Simulation summary

HfO2 in non-crystalline form, reaction Hf-O + HF → Hf-F + H-O of one molecule with one Hf-O bond, one representative bond, d(Hf–O) = 2.01 Å, forming ∠Hf–O–Hf = 104° and 137°, attacked Hf bound to 5 O, leaving O to 3 Hf by r2SCAN+rVV10 (remark: a learned potential made the glass; other bonds change too; the molecule splits at another bond first; the attacked bond doesn't fully break) → zero-point contribution to the energy of reaction (referenced to the isolated molecule and pristine glass) 0.12 eV
amorphous SiO2 of ordinary density, built by bond switching, one CH4 molecule, at one cell's lowest site, centred 3.07 Å from the nearest atom of the undisturbed glass, closest contact H to O 2.56 Å by r2SCAN on r2SCAN+rVV10 geometries (remark: not checked against measurements; the glass is a bond-switching model) → incorporation energy E_inc (free-gas reference, negative means bound) -0.03 eV
the aqueous cleavage of the Zn-O bond of Zn(OH)(H2O)2-OZn(OH)(H2O)2 (a cluster model of an oxide of In, Ga, Zn or Sn, such as IGZO or ITO) by water (helped by NH3), 3 further explicit waters, etchant at 1 mol/L, hydrolysis by ωB97M-V/SMD//B3LYP-D4 (remark: this method missed its lab check; the change with temperature is unreliable; the metal has fewer neighbors than in many solids, so may react far more easily than its film; the metal may hold too few waters; ωB97M-V's barriers on metals are below measured ones; forms with a further bridge, which can be much lower, were left out) → effective activation Gibbs energy at 80 °C (maximum rise above the lowest preceding minimum, reactants and off-path minima included) 63.7 kJ mol⁻¹, log10 of the Eyring rate constant per bond (s⁻¹) at 80 °C and 1 M etchant 3.4
a-HfO2/a-SiO2 capacitor with TiN(001) top and bottom electrodes and an extra 1.7 O atoms per nm², O atom (bonded to 1 Ti at 1.96 Å and 2 Hf at 2.00 to 2.13 Å; 2.7 Å from the defect's centre; 1.9 Å into the amorphous HfO2 from the electrode's outer plane) at interstitial F (1.8 Å into the amorphous HfO2 from the electrode's outer plane) in a stack by LAK ΔSCF on r2SCAN geometries (remark: atoms' shifts narrowly missed their lab check; one small model of the interface; includes a wider rearrangement of the stack; the shift's zero is unsure by a few tenths of an eV) → O 1s core-level shift (CLS) referenced to the average binding energy 3 to 5.5 Å from the metal in amorphous HfO2 with the defect absent -0.94 eV
intermediate of the gas-phase ligand exchange Ru(dmpd)2 + AlH3 → RuH(dmpd) + AlH2(dmpd), singlet, with both the old and the new bonds; dmpd: 2,4-dimethylpentadienyl by r2SCAN-D4//ωB97X-D3(BJ) (remark: not checked against measurements) → enthalpy relative to the separated reactants at 298 K -107.7 kJ mol⁻¹
interstitial H near the interface of nitrided SiO2 on 4H-SiC(11-20), 5.3 Å into the 4H-SiC from interface 2, bonded to 1 C + 1 Si at charge +1, bonded to 4 Si at charge -1 by DFT-HSE06 (remark: one site in one model) → total spin magnetic moment (q = +1) 0.00 μ_B, distance from the H atom to its nearest bonded neighbor, C, in the +1 charge state 1.11 Å, IAO charge of the H atom, charge state +1 0.26 e
reaction Al(Me-amd)(CH3)2* → Al(CH3)2* + Me-amd* on Al-terminated RuAl(100), Me-amd: N,N'-dimethylacetamidinate by optB88-vdW//rev-vdW-DF2 (remark: this method puts whole depositions too far uphill) → energy of reaction with all species adsorbed separately 0.23 eV
H/Si(100)-(2×1) (1 ML, one H per dimer atom), Hf atom (in Cl3Hf; bonded to 3 Cl, and to Si of the surface) of the adsorbed product of the step Si-H* + HfCl4 → Si-HfCl3* + HCl, θ = 0.85 nm⁻² by r2SCAN ΔSCF on r2SCAN+rVV10 geometries (remark: its lab check passed, but had no case like this; its calibration, in a metal, may not carry over; the product may have lower forms; less sure, as electrons probably drifted into a level that the hole pulls down; less sure for a transition metal in a compound) → hafnium 4f7/2 ionisation energy referred to the adsorbate-free surface's vacuum level after calibration against a single measured line 21.62 eV
Sn adatom on freestanding monolayer 1T-SnS2 by r2SCAN+rVV10 (remark: depends on the cell's size; such values missed their lab check) → (+/0) CTL above the VBM 1.36 eV, (+/0) CTL below the CBM 0.59 eV, defect level ε(+1/0) with respect to the vacuum level -5.75 eV
amorphous Si3N4 with 4.3 NH2 and 4.3 NH per nm², reaction CoCp(CO)2 → Co(C5H5)(CO)* + CO (CoCp(CO)2 = dicarbonyl(cyclopentadienyl)cobalt), 1.16 nm² cell, gas at 10 Pa by transition-state theory on r2SCAN+rVV10 (remark: this method missed its lab check on sticking probabilities; a spin crossing wasn't calculated; its edge-sharing tetrahedra may be unusually reactive; its electronic state is in doubt; one patch of a glass that a learned potential made; the slab has a lower form; with estimated vibrations) → Arrhenius activation energy at 250 °C, relative to the adsorbed state 1.40 eV, lg(A/s⁻¹) for the forward reaction of the adsorbed reactant, T = 250 °C 11.1, log10 of the surface reaction rate constant relative to the adsorbed state, k in s⁻¹, T = 250 °C -2.3, log10 of the rate constant of the reverse reaction in s⁻¹ at 250 °C 9.5, log10 of the probability of reaction per gas-surface collision at 250 °C -13.1
gaseous AlH3(PH3)⁻, doublet, in loosely held pieces, anion of: trihydrido(phosphine)aluminium by ωB97X-D3(BJ) → zero-point vibrational energy 1.109 eV, lowest harmonic frequency 27 1/cm, ω_max (harmonic) 2444 1/cm
substitutional nitrogen impurity (N_O) in amorphous In-Ga-Zn-O of composition In:Ga:Zn = 2:2:1, at an O site originally bonded to In at 2.12 Å, Zn at 2.13 Å, In at 2.19 Å, In at 2.25 Å, Fermi level at the conduction band minimum, against ½N2 and ½O2 by HISS (remark: a learned potential made the glass; not checked against measurements, and a related check on crystals missed; one site in one model) → ΔE_f (charge +1) 5.88 eV, ΔE_f (charge -1) 3.46 eV
hexagonal La2O3, Al on the La site, spin magnetic moments of 0 and 1 μB in charge states 0 and -1, respectively by DFT-HSE06 (remark: depends on the cell's size; from an extrapolated curve; such barriers missed their lab check, and real ones can be far lower) → non-radiative electron-capture barrier by Marcus theory, starting from charge state 0 0.08 eV
pristine (100) surface of TiN, reaction [C5H4N]* + Ru(EtCp)(dmpd) → dmpd* + [C5H4N]Ru(EtCp)* (Ru(EtCp)(dmpd) = (2,4-dimethylpentadienyl)(ethylcyclopentadienyl)ruthenium) at a full inhibitor layer of pyridine (bound by pyridine → C5H4N* + ½ H2; 4.5 per nm²), 1.78 nm² of surface per supercell by rev-vdW-DF2//r2SCAN+rVV10 (remark: not checked against measurements; from a constrained structure, not a true saddle) → energy of the transition state with respect to the separated reactants 6.97 eV, E_a from the adsorbed state 7.52 eV
ceria (CeO2) (Fm-3m, no. 225), interstitial Cu atom by r2SCAN with HSE06 band edges (remark: a lower state may be missing; a further charge may be stable) → highest stable charge state 3 e, minimum stable charge state 0.00 e
4H-SiC (P63mc) with a substitutional Sb concentration of 1.0×10²¹/cm³ (2.08% of Si lattice sites), periodic array of neutral dopants, site beside 4 C (hexagonal), at the undoped r2SCAN lattice, site symmetry 3m by DFT-r2SCAN (remark: not checked against measurements; another form is close in energy, and other methods may prefer it) → strain along the c axis if the cell were allowed to relax 0.340 %, relative change in lattice parameter perpendicular to c at zero stress 0.309 %, dopant lattice expansion coefficient β = (Δa/a)/N 3.17 Å^3, calculated band gap change due to dopant-induced lattice strain alone -0.001 eV
wurtzite Al0.67Sc0.33N(0001) sandwiched between short-circuited Ti(0001) electrodes, 8 cation planes thick, ordered alloy with zigzag chains of the rarer cation, hcp Ti strained to fit the film, single domain, at the interface that the polarization points away from by r2SCAN+rVV10 (remark: not checked against measurements; an electrode reconstructed; an interface reacted) → vertical distance between the outermost film cations and the electrode's surface plane 2.44 Å, vertical buckling in the electrode's terminating layer at the interface 1.85 Å, net charge of the nearer electrode half by Bader partitioning, normalised to interface area 20.48 e/nm², mean Bader charge on the outermost nitrogen atoms of the film -1.81 e, z(outermost N) − z(outermost cations) in the film (z pointing outward) 3.19 Å
clean (110) surface of tungsten, triethylaluminium adsorbed on a full inhibitor layer of (dimethylamino)trimethylsilane (bound by SiMe3(NMe2) → SiC5H14N* + ½ H2; 2.0 per nm²), less one molecule per cell,, in-plane cell area 1.48 nm², pressure of the gas 10 Pa by transition-state theory on optB88-vdW//r2SCAN+rVV10 (remark: not checked against measurements; with estimated vibrations) → log10 θ_eq of the intact molecule at 250 °C, neglecting reactions 0.0
5-fold site of α-AlF3(01-12), reaction Al* + F* + CH3SH(g) → Al(SCH3)* + HF(g) at a top Al atom (originally bonded to 5 F), periodic surface cell, 1.92 nm² in area by HSE06-D3(BJ)//r2SCAN+rVV10 (remark: not checked against measurements) → ΔE of ligand uptake 0.61 eV
V2B3 (Cmcm, no. 63), relaxed using the r2SCAN functional, c the shortest axis and b the longest by DFT-PBEsol → average Fermi velocity 4.26 ×10⁵ m/s
gaseous GeMe2(OPh), name: dimethyl(phenoxo)germanium by ωB97M-V//ωB97X-D3(BJ) (remark: not checked against measurements) → adiabatic electron affinity E_ea 2.02 eV
amorphous SiCN:H dielectric whose H atomic fraction is 21% (represented by Si46N32C26H28), one Xe atom, at rest in the lowest-energy site of one cell, centered 2.35 Å from the nearest atom of the pristine glass, shortest contact Xe–H 2.47 Å by r2SCAN+rVV10 (remark: the glass is a bond-switching model; bonds of the glass change; counted from a lower form of the glass) → net Bader charge of the xenon atom 0.04 e, maximum displacement magnitude among the glass matrix atoms 0.57 Å, glass strain energy 0.04 eV
HfPtAl (P-62m, no. 189), r2SCAN-relaxed structure by r2SCAN+SOC → ρλ along the a axis at constant λ 31.2 ×10⁻¹⁶ Ω m², c-axis ρ₀λ figure of merit in the constant-mean-free-path approximation 9.36 ×10⁻¹⁶ Ω m², constant-mean-free-path ρλ (harmonic mean over the three principal axes) 17.6 ×10⁻¹⁶ Ω m²
gaseous IrH2F⁺, doublet, cation of: fluorodihydridoiridium by r2SCAN-D4//ωB97X-D3(BJ) → electronic energy difference E(quartet) − E(doublet) 0.64 eV